Compound, Space group, Functional, Remark, Formation energy [eV atom⁻¹]
InGaTe2, P-6m2, PBEsol+D3(BJ)-ATM, -, -0.2
PtReS4, P2/m, optB88-vdW, -, -0.5
boron subarsenide (B6As), -, r²SCAN+SOC, doubtful: it includes the strain energy of another functional's geometry, -0.2
zinc-blende germanium carbide, -, rSCAN, doubtful: it includes the strain energy of another functional's geometry, 0.3
WSn2Se6, C2/m, optB88-vdW, -, -0.3
Al3GaS6, R3, GGA-PBEsol, -, -1.0
ScAg2, I4/mmm, GGA-PBE, doubtful: it includes the strain energy of another functional's geometry, -0.3
Sr2MnFeO5, Fmmm, PBE+U, -, -2.5